First-principles data

Calculations on CaMgNH (space group I-4m2) with PET-MAD-S 1.6 (machine-learned potential) yield a cell volume per atom of 13.2 Å3/atom.
With LDA, we obtain for TaWNi₃Cu (space group R3m) a cell volume per atom of 12.0 Å3/atom.